Calculated properties

Within r2SCAN+rVV10, SiMe(NMe2)3 adsorbed on bare Cu(111) (molecular adsorption, coverage 1.14 nm⁻²) is found to have a shortest bond from adsorbate N to surface Cu of 2.33 Å, a largest change in Si-N bond length on adsorption of 0.062 Å, a largest change in C-N bond length on adsorption of 0.034 Å and a largest change in C-H bond length on adsorption of -0.016 Å.